Q: What does HSE06 give for CsRb₃TeSe (No. 24)?
A: The mean atomic volume is 49.7 Å³ per atom.

Q: What does HSE06 give for YTi₂N₃ (No. 139) (at 4.5 GPa)?
A: The mean atomic volume is 10.9 Å³ per atom.

Q: What does HSE06 give for Heusler HfPd₂Sn (No. 225)?
A: The electronic density of states near the Fermi level (within about 0.2 eV) is 0.303 states/eV per atom and the avg. Fermi velocity v_F is 6.327 10⁵ m/s.

Q: What does SevenNet-l3i5 (machine-learned potential) give for CsCl-type TiRu (-4.5% uniaxial strain along [111], other dimensions held)?
A: The lowest zone-center optical phonon frequency (negative if imaginary) is 168.7 cm⁻¹.

Task: estimate the PBEsol result for NaAuBaTeSe (No. 3) (-2.4% uniaxial strain along [010]).
Answer: mean atomic volume 31.6 Å³ per atom

Task: estimate the optB88-vdW result for K₂NaLiZn₂Se₄ (No. 21).
Answer: mean atomic volume 24.8 Å³ per atom

Q: What does MACE-MPA-0 (machine-learned potential) give for AlLaPt (No. 129)?
A: The mean atomic volume is 22.2 Å³ per atom.

Q: What does r²SCAN give for Hf₃Ge₃N₈ (No. 166)?
A: The mass density is 8.770 g/cm³, the nearest-neighbor distance averaged over all atoms is 1.974 Å, the a is 6.166 Å, the c-axis length is 14.93 Å and the average distance d_avg from Hf to the 6 nearest atoms is 2.162 Å.